Computed values

Within r²SCAN, NiAl3 (Pmmm) (-2.4% biaxial strain in the (010) plane, other dimensions held) is found to have a mean nearest-neighbor separation of 2.573 Å, a shortest Ni nearest-neighbour distance of 2.588 Å and a longest Ni–X distance (X = first-shell neighbor) of 2.699 Å. Within SCAN, tetragonal Ca3Ga2O6 (I4/mmm, tetragonal) (ε = +2% along [100], all other strain components zero) is found to have a calculated band-gap energy of 2.01 eV. Within G0W0+BSE, monoclinic O2Se (P21, monoclinic) is found to have a binding energy of the lowest Q = 0 exciton of 1.072 eV, an optical gap (lowest bright exciton) of 4.481 eV and an index of refraction n at a wavelength of 589 nm accounting for electron-hole attraction of 2.035. As measured, O2Se (P42/mbc) has a refractive index of 1.76 (at 589 nm). Within PET-OMat-S (machine-learned potential), cubic CuInPdTi (F-43m, cubic) is found to have a Voigt–Reuss–Hill shear modulus of 32.29 GPa, an aggregate Young's modulus Y (VRH) of 89.28 GPa, an elastic stiffness coefficient c11 of 139.3 GPa, an elastic stiffness coefficient c12 of 120.5 GPa, an elastic stiffness coefficient c44 of 68.89 GPa and an isotropic Poisson ratio (VRH) of 0.383. tetragonal CdF4Pb (P4/mmm, tetragonal) (20 GPa) was studied in M06-HF, where its calculated minimum direct band gap equals 12.06 eV. Within r²SCAN, InGa4P3Sb2 (Imm2) (+0.8% uniaxial strain along [001]) is found to have an energy relative to the unstrained structure of 0.352 meV atom⁻¹ and a uniaxial tensile stress (negative in compression) of 0.630 GPa. Within HISS, trigonal AgIn2NiPd2 (P3m1, trigonal) (biaxial ε∥ = -1%, (11-20) plane) is found to have a calculated band-gap energy of 0.00 eV. Within HSE06, Ag2HgSnS2Se2 (Cm) (remark: doubtful: it includes the strain energy of another functional's geometry) is found to have a ΔE relative to the Fmm2 configuration of -0.788 meV atom⁻¹. MoMn2AlB4 (Pmmm) was studied in MACE-MPA-0 (machine-learned potential), where its mean atomic volume equals 9.1 Å³/atom. tetragonal BFe5Ge2 (I4/mcm, tetragonal) was studied in PET-OMat-S (machine-learned potential) (remark: without LO-TO splitting), where its ω_max(Γ) equals 468 1/cm. CdGeTe (P3m1) was studied in LDA (remark: without LO-TO splitting), where its ω_max(Γ) equals 154 1/cm. L12 Pt3Y (Pm-3m, cubic) was studied in GGA-PBEsol (remark: without LO-TO splitting), where its ω_max(Γ) equals 204 1/cm.